{"compound": "hexagonal Hf₂Zr₃Sb₃", "space_group": "P6₃/mcm, #193", "system": "titanium dopant on a hafnium site, sublattice concentration 1/8", "method": "HSE06", "density of states within about 0.4 eV of the Fermi level [states/eV per atom]": 0.680}
{"compound": "tetragonal Mg₅RhCu₄", "space_group": "P4/mmm, #123", "system": "aluminum dopant on a magnesium site (site 2 of 3), sublattice concentration 1/20", "method": "r²SCAN", "density of states within about 0.4 eV of the Fermi level [states/eV per atom]": 0.303}